First-principles data

[HSE06 ΔSCF on r2SCAN+rVV10 geometries] clean amorphous InGaZnO4 surface, surface Ga atom (bonded to 3 O, and to C of the adsorbate; 1.0 Å below the adsorbate-free surface's top heavy atom) beside reacted AlEt3 (split into C4H10Al (on O) and C2H5 (on Ga)), areal coverage of 0.86 per square nanometer (remark: its lab check passed, but had no case like this; one small patch, and a learned potential made the glass; its calibration, in a metal, may not carry over; other products may be lower): Ga 2p3/2 BE (vs. E_vac of the adsorbate-free surface, one-point calibration to experiment) = 1123.20 eV